Simulation summary

When 4H-aluminium nitride is calculated with DFT-r2SCAN (remark: signs depend on the cell's orientation), the ions' part of the Pockels coefficient (r33) is -1.28 pm/V, the ions' part of the Pockels coefficient (r13) is 0.61 pm/V and the ions' part of the Pockels coefficient (r51) is 0.50 pm/V.
We ran r2SCAN and HSE06 on Cu$_{2}$Sc$_{2}$Ge$_{4}$O$_{13}$ (P2$_{1}$/m) and found that its electronic permittivity is 3.34, its ionic permittivity is 5.00, its refractive index is 1.83, its birefringence is 0.100, its reflectance below the gap is 0.085 and its electronic polarisability is 27.5 Å³ per formula unit.
We ran HSE06 + SOC on HgGeTe (P3m1) and found that its undoped Seebeck coefficient (300 K) is -6 μV/K, its undoped Seebeck coefficient (600 K) is -10 μV/K and its undoped Seebeck coefficient (900 K) is -14 μV/K.
We ran DFT-r2SCAN on Y$_{2}$Cu$_{2}$In (P4/mbm) and found that its percent change of axes for 1 percent of volume (a) is 0.29 and its percent change of axes for 1 percent of volume (c) is 0.43.
We ran DFT-r2SCAN on Rh2O3(II)-type diindium trioxide and found that its mean on site force constant (In) is 252 N/m and its mean on site force constant (O) is 185 N/m.
We ran HSE06 + SOC on electron transport in AgAsSeO$_{6}$ (P312) and found that its Seebeck coefficient at 900 K (doping 1e+18 per cm³) is -520 μV/K, its Seebeck coefficient at 900 K (doping 1e+19 per cm³) is -324 μV/K and its Seebeck coefficient at 900 K (doping 1e+20 per cm³) is -145 μV/K.
When ScMoO$_{4}$ (Pbcn) is calculated with r2SCAN+U, the rms displacement at 298 K (O, a) is 0.078 Å, the rms displacement at 298 K (O, b) is 0.076 Å and the rms displacement at 298 K (O, c) is 0.073 Å.
When electron transport in Ba$_{2}$LaBiO$_{6}$ (C2/m) is calculated with HSE06 + SOC, the highest power factor over relaxation time (300 K) is 5.8 ×10¹⁰ W/(m K² s), the highest power factor over relaxation time (600 K) is 19 ×10¹⁰ W/(m K² s) and the highest power factor over relaxation time (900 K) is 34 ×10¹⁰ W/(m K² s).
We ran DFT-r2SCAN on monoclinic Cu$_{2}$SiS$_{3}$ (Cc) and found that its volume is 17 Å³/atom.
When KH4F5 (I41/a) is calculated with DFT-r2SCAN, the highest phonon frequency is 3404 cm-1, the mean phonon frequency is 755 cm-1, the Debye temperature of the mean phonon frequency is 1449 K, the widest phonon gap is 2004 cm-1, the zero point energy is 140.5 meV/atom and the isochoric specific heat at 298 K is 1.14 J/(g K).
When MgMnSbO$_{6}$ (P-31c) (T = 600 K) is calculated with r2SCAN+U, the median free path (heat carriers) is 11 nm, the median speed (heat carriers) is 3.5 km/s and the median lifetime (heat carriers) is 3.2 ps.
We ran DFT-PBEsol on tulameenite (FePt$_{2}$Cu) and found that its resistivity at 300 K (a) is 23 μΩ cm and its resistivity at 300 K (c) is 16 μΩ cm.
We ran PBEsol + SOC on Sc$_{2}$MgIr$_{4}$Ga (P4/mmm) and found that its phonon-limited resistivity at 300 K is 8 μΩ cm.
We ran r2SCAN + SOC on electron transport in Ba$_{2}$LaSbO$_{6}$ (C2/m) and found that its Seebeck coefficient at 900 K (doping 1e+18 per cm³) is -662 μV/K, its Seebeck coefficient at 900 K (doping 1e+19 per cm³) is -465 μV/K, its Seebeck coefficient at 900 K (doping 1e+20 per cm³) is -279 μV/K and its Seebeck coefficient at 900 K (doping 1e+21 per cm³) is -126 μV/K.
We ran r2SCAN + SOC on hole transport in KTlO (C2/m) and found that its Seebeck coefficient at 900 K (doping 1e+18 per cm³) is 763 μV/K, its Seebeck coefficient at 900 K (doping 1e+19 per cm³) is 568 μV/K, its Seebeck coefficient at 900 K (doping 1e+20 per cm³) is 370 μV/K and its Seebeck coefficient at 900 K (doping 1e+21 per cm³) is 178 μV/K.
When hole transport in CdZnTe$_{2}$ (I-42d) is calculated with HSE06 + SOC, the Seebeck coefficient at 300 K (doping 1e+18 per cm³) is 457 μV/K, the Seebeck coefficient at 300 K (doping 1e+19 per cm³) is 264 μV/K, the Seebeck coefficient at 300 K (doping 1e+20 per cm³) is 102 μV/K and the Seebeck coefficient at 300 K (doping 1e+21 per cm³) is 28 μV/K.